gaseous RuOF4 (name: tetrafluorooxoruthenium) was studied in binary-encounter-Bethe (BEB) theory on G0W0 levels//ωB97X-D3(BJ) (remark: not checked against measurements), where its total ionization cross section at an incident electron energy of 15 eV equals 0.117 Å², its total ionization cross section at an incident electron energy of 20 eV equals 1.56 Å², its total ionization cross section at an incident electron energy of 30 eV equals 4.75 Å², its total ionization cross section at an incident electron energy of 50 eV equals 8.19 Å², its total ionization cross section at an incident electron energy of 70 eV equals 9.67 Å² and its total ionization cross section at an incident electron energy of 100 eV equals 10.4 Å².

gaseous AuF3 (name: gold trifluoride) was studied in binary-encounter-Bethe (BEB) theory on G0W0 levels//ωB97X-D3(BJ) (remark: not checked against measurements), where its total ionization cross section at an incident electron energy of 15 eV equals 0.216 Å², its total ionization cross section at an incident electron energy of 20 eV equals 1.71 Å², its total ionization cross section at an incident electron energy of 30 eV equals 4.51 Å², its total ionization cross section at an incident electron energy of 50 eV equals 7.35 Å², its total ionization cross section at an incident electron energy of 70 eV equals 8.47 Å² and its total ionization cross section at an incident electron energy of 100 eV equals 8.96 Å².

Within binary-encounter-Bethe (BEB) theory on G0W0 levels//ωB97X-D3(BJ), gaseous AsOF3 (name: trifluorooxoarsenic) (remark: not checked against measurements) is found to have a total ionization cross section at an incident electron energy of 15 eV of 0.169 Å², a total ionization cross section at an incident electron energy of 20 eV of 1.06 Å², a total ionization cross section at an incident electron energy of 30 eV of 3.35 Å², a total ionization cross section at an incident electron energy of 50 eV of 5.91 Å², a total ionization cross section at an incident electron energy of 70 eV of 6.98 Å² and a total ionization cross section at an incident electron energy of 100 eV of 7.45 Å².

gaseous 2-C5F8 (name: octafluoro-2-pentyne) was studied in binary-encounter-Bethe (BEB) theory on G0W0 levels//ωB97X-D3(BJ) (remark: not checked against measurements), where its total ionization cross section at an incident electron energy of 15 eV equals 0.328 Å², its total ionization cross section at an incident electron energy of 20 eV equals 2.07 Å², its total ionization cross section at an incident electron energy of 30 eV equals 6.90 Å², its total ionization cross section at an incident electron energy of 50 eV equals 12.6 Å², its total ionization cross section at an incident electron energy of 70 eV equals 15.1 Å² and its total ionization cross section at an incident electron energy of 100 eV equals 16.3 Å².

gaseous CHF2OCH3 (name: difluoromethyl methyl ether) was studied in binary-encounter-Bethe (BEB) theory on G0W0 levels//ωB97X-D3(BJ) (remark: not checked against measurements), where its total ionization cross section at an incident electron energy of 15 eV equals 0.267 Å², its total ionization cross section at an incident electron energy of 20 eV equals 1.55 Å², its total ionization cross section at an incident electron energy of 30 eV equals 4.29 Å², its total ionization cross section at an incident electron energy of 50 eV equals 7.20 Å², its total ionization cross section at an incident electron energy of 70 eV equals 8.30 Å² and its total ionization cross section at an incident electron energy of 100 eV equals 8.68 Å².

Within binary-encounter-Bethe (BEB) theory on Hartree-Fock orbitals with an ωB97M-V threshold, gaseous AlF3(NCMe) (name: (acetonitrile)trifluoroaluminium) (remark: not checked against measurements; its ionization threshold is unsure) is found to have a total ionization cross section at an incident electron energy of 15 eV of 0.0786 Å² and a total ionization cross section at an incident electron energy of 20 eV of 1.39 Å².

gaseous TaF5(NCMe) (name: (acetonitrile)pentafluorotantalum) was studied in binary-encounter-Bethe (BEB) theory on Hartree-Fock orbitals with an ωB97M-V threshold (remark: not checked against measurements; its ionization threshold is unsure), where its total ionization cross section at an incident electron energy of 15 eV equals 0.0554 Å².